{"formula": "amorphous InGaZnO4", "case": "O atom (bonded to 1 In and 2 Ga; 2.52 Å from the defect) at an O vacancy holding one H (charge -1; as H on metal; the missing O was bonded to 3 In and 1 Ga; nearest metals Ga at 2.0 Å, Ga at 2.2 Å, In at 2.3 Å, In at 2.3 Å and In at 2.9 Å)", "xc": "r2SCAN", "remark": "such values missed their lab check; a learned potential made the glass; metals trap two of the electrons, and in HSE06 such forms are almost never as stable as charge +1; includes a lasting rearrangement of the glass", "¹⁷O quadrupole coupling constant (C_Q) [MHz]": 6.61, "asymmetry parameter η of the electric field gradient tensor": 0.22}